Computed values

Formula	Space group	System	Functional	Remark	Result
amorphous SiO2 surface bearing 4.1 OH groups per nm²	-	reaction OH* + aniline → NHPh* + H2O, 1.45 nm² supercell	r2SCAN+rVV10	not checked against measurements; one patch of a glass that a learned potential made; the slab has a lower form	reaction energy (from the separated reactants to the separated products) 0.47 eV
hydrogen-terminated Si(001)-2×1 surface, in-plane strain +1.5% (positive = tensile)	-	reaction Ge2H6(g) + H* → GeH3* + GeH4(g) (exchange with a surface group; the molecule's Ge atom gives one of its own H atoms to the leaving group, and takes the surface's) at a surface Si atom, 2.44 nm² surface cell	ωB97M-V//r2SCAN+rVV10	not checked against measurements	adsorption energy before reaction (negative if bound) -0.51 eV; reaction energy (from the separated reactants to the separated products) -0.16 eV; reaction energy (from the separated reactants to the adsorbed products, before desorption) -0.46 eV; desorption energy of the gaseous product 0.29 eV
bare TiN(100) slab	-	reaction Mo(PhEt)2 → C16H19Mo* + H* (by C-H scission, on the surface's metal atoms; Mo(PhEt)2 = bis(ethylbenzene)molybdenum) at a full inhibitor layer of 3-hexyne (bound by hexyne → C6H9* + ½ H2; 2.8 per nm²), less one molecule per cell,, supercell area 1.78 nm², p_gas = 10 Pa	transition-state theory on optB88-vdW//r2SCAN+rVV10	not checked against measurements; a spectator ligand has slipped on or left its metal; an unconfirmed saddle; with estimated vibrations	log10 of the reverse rate constant in s⁻¹ (250 °C) 10.6
one He atom on free-standing pristine monolayer InSe	-	-	RPBE-D3(0) on r2SCAN+rVV10 geometries	r2SCAN+rVV10 missed its lab check on the few such cases measured	adsorption energy (in its physisorption well, negative if bound) -0.013 eV; energy relative to the free gas (in its well within the opening) 0.60 eV
near-interface Si dangling bond with three Si back-bonds at Al2O3/Si(001)	-	0.5 Å into the Si from interface 2, the lower (001) face of Si against Al2O3, total charge +1, reaction: Si-H + H in a bond of the channel → bare Si + H2	HISS	one path at one site in one model; the same calculation in HSE06 missed its lab check	energy of the initial state relative to the neutral dangling bond alone, H2 in the gas and a hole at the valence edge of Si -0.62 eV; energy of the transition state relative to the neutral dangling bond alone, H2 in the gas and a hole at the valence edge of Si 0.35 eV; energy of the final state relative to the neutral dangling bond alone, H2 in the gas and a hole at the valence edge of Si -0.22 eV
the gas-phase dissociation WF2(OH) → WF(OH) + F	-	-	PBE0-D3(BJ)//ωB97X-D3(BJ)	not checked against measurements; a ground state's spin is unsure	bond dissociation energy at 0 K 5.48 eV
gaseous Mo(C6H6)(CO)	-	name: (benzene)(carbonyl)molybdenum	ωB97M-V//ωB97X-D3(BJ)	not checked against measurements	vertical ionization energy 6.48 eV; adiabatic ionization energy 6.29 eV; vertical electron affinity 0.36 eV; adiabatic electron affinity 0.59 eV; anion vertical detachment energy 0.85 eV
4H-SiC	-	hydrogen–carbon complex (H(i)–C(i)), 4H polytype, charge 0, spin 1/2, about Cs symmetry, nucleus: C with 4 Si at 1.88 to 1.91 Å, 3.01 Å from the atom with the most spin, mean of 2 alike	r2SCAN on HSE06 geometries	-	net spin on the atom (in its Voronoi cell) 0.017 electrons
a-Ga2O3	-	O atom (bonded to 3 Ga at 1.85 to 2.00 Å), quenched structure 2, no defects	HSE06 on r2SCAN geometries	such values missed their lab check; a learned potential made the glass	quadrupole coupling C_Q of ¹⁷O 4.87 MHz
P21/c HfO2 with 6.25% of the cations replaced by Ni, charge-balanced by O vacancies at 3.12% site concentration	-	stress-free, Hf30Ni2O62 SQS supercell, one configuration	r2SCAN+rVV10	-	monoclinic angle 99.5 degrees; volume per cation site 34.16 Å³; net spin moment of the cell (from a start with parallel spins) 4 μB
fifth intermediate in the aqueous cleavage of the Si-O bond of Si(OH)F2-OSiH3 (a cluster model of SiO2) by two HF	-	3 further explicit waters, etchant at 1 mol/L, its parts already together, associative path; at this point: adduct	ωB97M-V/SMD//B3LYP-D4	-	Si-O Wiberg bond order (bond to the leaving group) 0.39; intrinsic atomic orbital charge on the central Si 2.00 e; intrinsic atomic orbital charge on the leaving O -0.84 e
CF2SO2OH⁺ + F + 2e⁻ channel in electron ionization of gaseous CF3SO3H	-	parent molecule: trifluoromethanesulfonic acid	B2GP-PLYP-D3(BJ)//ωB97X-D3(BJ)	not checked against measurements	thermochemical threshold energy at 0 K 14.12 eV
elementary step AlH(CH3)2* + CuI* → AlH(CH3)2I* + Cu* on Al-terminated θ-CuAl2(001)	-	-	harmonic transition-state theory on RPBE//rev-vdW-DF2	the surface itself rearranges	log10 of the forward rate constant in s⁻¹ (200 °C, per site at unit coverages) 3.4; log10 of the forward rate constant in s⁻¹ (300 °C, per site at unit coverages) 4.8; log10 of the forward rate constant in s⁻¹ (400 °C, per site at unit coverages) 5.9; log10 of the backward rate constant in s⁻¹ (300 °C, per site at unit coverages) 8.0
bixbyite In2O3	Ia-3	tin-on-indium substitution (SnIn), 1 × 10²⁰ cm⁻³ defects in the +1 charge state on S6 indium sites, excluding phonon scattering by free carriers	r2SCAN + T-matrix and Boltzmann transport	this method missed its lab check on dopants that give free carriers; the defect's scattering is probably a little low	reduction of the lattice thermal conductivity at 300 K 1.5 %; added thermal resistivity at 300 K 1.1 m K/kW
bare Cu(111)	-	surface Cu atom (bonded to H and 9 Cu; 0.1 Å above the adsorbate-free surface's top heavy atom) beside intact adsorbed SiH(NMe2)3, coverage 1.14 per nm²	r2SCAN ΔSCF on r2SCAN+rVV10 geometries	its lab check passed, but had no case like this	core-level Cu 2p3/2 binding energy (from the Fermi level, calibrated to one measured line) 932.78 eV; core-level Cu 2p3/2 binding-energy shift (relative to the substrate's own line) -0.02 eV; initial-state part of the Cu 2p3/2 shift (relative to the substrate's own line) -0.02 eV; final-state (screening) part of the Cu 2p3/2 shift (relative to the substrate's own line) 0.00 eV
Ru(0001) (clean surface)	-	bis(ethylcyclopentadienyl)ruthenium adsorbed on a full inhibitor layer of HCOOH (bound by HCOOH → CHO2* + ½ H2; 7.6 per nm²), less one molecule per cell,, supercell area 1.57 nm², p_gas = 10 Pa	transition-state theory on rev-vdW-DF2//r2SCAN+rVV10	not checked against measurements; with estimated vibrations	log10 of the equilibrium fractional coverage by the intact molecule, ignoring reactions (250 °C) -8.1
Cl_Ti substitutional defect at the coherent heterointerface of C54 TiSi2(001) and α-quartz SiO2(0001) (O-terminated)	-	0.59 nm² per solute atom, 1:1 coincidence of surface unit cells, 0.1° in-plane rotation, strain in SiO2 of -2.9% and -3.4%, a-axis shortest and c-axis longest	PBEsol	the same calculation in r2SCAN missed its lab check; an idealized interface, with no sites tried inside the SiO2; the fracture surfaces are metastable; the conductor would break within itself first; the bare oxygen-rich face may have a lower form	Rice-Wang change in the work of separation per solute atom (negative if embrittling) (solute on the TiSi2 fracture surface) -3.08 eV
SiHCH3 adsorbed on Si-terminated MnP-type RhSi(011) (axes b < a < c)	-	-	r2SCAN+rVV10//rev-vdW-DF2	the same calculation in rev-vdW-DF2 missed its lab check	formation energy (against CH4(g), SiH4(g) and H2(g)) -0.88 eV
V_O–H complex near the a-Al2O3/bixbyite In2O3(001) interface	-	4.7 Å inside the bixbyite In2O3 layer, measured from interface 1	TASK	one site in one model; a metastable level in HSE06; the passivant doesn't stay bonded at the defect; its depth differs with its charge; the same calculation in HSE06 missed its lab check	transition level above valence band of bixbyite In2O3 (+3/+2) 2.31 eV
unsupported (001) thin film of brookite-phase TiO2 with 6 cation layers	-	Miller indices referred to a 9.2 × 5.4 × 5.1 Å cell, 1 H2O adsorbed per 50 Å² surface cell on each side	r2SCAN+rVV10	not checked against measurements	spacing between cation layers 1 and 2 (counted from the surface, mean of both faces) 2.546 Å; spacing between cation layers 2 and 3 (counted from the surface, mean of both faces) 2.581 Å; spacing between cation layers 3 and 4 (counted from the surface, mean of both faces) 2.548 Å
Al5Y3O12 garnet	-	arsenic interstitial (As(i))	r2SCAN	this charge state isn't settled	Bader charge of the As atom (defect charge +5) 2.80 e; Bader charge of the As atom (defect charge +3) 1.70 e; Bader charge of the As atom (defect charge +1) 0.44 e; Bader charge of the As atom (defect charge -1) -0.78 e
intermediate of the gas-phase oxidative addition Rh(acac)(CO) + CH4 → RhH(acac)(CH3)(CO)	-	singlet, with both the old and the new bonds; acac: acetylacetonate	r2SCAN-D4//ωB97X-D3(BJ)	not checked against measurements	enthalpy at 298 K relative to the separated reactants -64.3 kJ/mol
elementary step cyclo[CH(SiH3)CHCHCHCH]* → cyclo[CH(SiH2)CHCHCHCH]* + H* on the Co/Si-terminated CoSi(100) surface	-	-	harmonic transition-state theory on optB88-vdW//rev-vdW-DF2	the same calculation in rev-vdW-DF2 missed its lab check on barriers; the barrier may be too low, as DFT didn't follow the whole path; it probably has a faster way to split	log10 of the forward rate constant in s⁻¹ (200 °C) 11.9; log10 of the forward rate constant in s⁻¹ (300 °C) 12.1; log10 of the forward rate constant in s⁻¹ (400 °C) 12.4; log10 of the backward rate constant in s⁻¹ (300 °C, per site at unit coverages) 9.0; log10 of the reaction probability per collision from the gas (300 °C) 0.0
a-InGaZnO4	-	O atom (neighbours Ga at 1.79 Å (which has 4 O), In at 2.02 Å (5 O)), non-defective cell, melt-quench realization 8, spectrum broadened by 1 eV, photon energies calibrated using the experimental ZnO peak	LAK with a full core hole on r2SCAN geometries	not checked against measurements; a learned potential made the glass	peak cross-section of the O K-edge absorption (1st of 3 peaks) 0.82 Mb; peak cross-section of the O K-edge absorption (2nd of 3 peaks) 0.99 Mb; peak cross-section of the O K-edge absorption (3rd of 3 peaks) 0.46 Mb